Calculated properties

When substitutional nitrogen on the oxygen site neighboring substitutional aluminum on the hafnium site in hafnium oxide [Pca2₁] (energetically preferred configuration in each charge state) is calculated with DD-r2SCAN (remark: the supercell may bias an open shell's anisotropy; not checked against measurements), the slope of the formation energy with tensile biaxial strain in the (001) plane (charge +1, Fermi level at the valence band top) is 3 meV/% and the slope of the formation energy with tensile strain under uniaxial stress along [100] (charge +1, Fermi level at the valence band top) is 6 meV/%.